1. CdPbCs2Br5Cl (P4/mmm, no. 123): PET-OMat-S (machine-learned potential) E_form -1.44 eV atom⁻¹
2. HgCd2S2Te (P3m1, no. 156): DFT (PBEsol) E_form -0.35 eV atom⁻¹
3. Hf5ZrC3N3 (Cm, no. 8): DFT (PBE) E_form -1.44 eV atom⁻¹
4. AgCaAs (P-62m, no. 189): MS2 (remark: doubtful: it includes the strain energy of another functional's geometry) E_form -0.80 eV atom⁻¹
5. InGa3O6 (R3): DFT (PBE) (remark: doubtful: it includes the strain energy of another functional's geometry) E_form -1.68 eV atom⁻¹
6. Ru2Rh (Cmcm): optB88-vdW (remark: doubtful: it includes the strain energy of another functional's geometry) E_form 0.02 eV atom⁻¹
7. NiCoGeSi (Pmn21, no. 31): PET-OMat-S (machine-learned potential) E_form -0.37 eV atom⁻¹
8. Ge2Sb2S5 (P-3m1): r2SCAN+rVV10 E_form -0.27 eV atom⁻¹
9. Si3Ge2Sn (Imm2, no. 44): DFT (PBE) E_form 0.08 eV atom⁻¹
10. W2Ni3Si (P63/mmc): DFT (PBEsol) (remark: doubtful: it includes the strain energy of another functional's geometry) E_form -0.35 eV atom⁻¹
11. Al2GaTi3 (P2/m, no. 10): DFT (PBE) E_form -0.43 eV atom⁻¹
12. CoPtSi2 (P21): DFT (PBE) E_form -0.43 eV atom⁻¹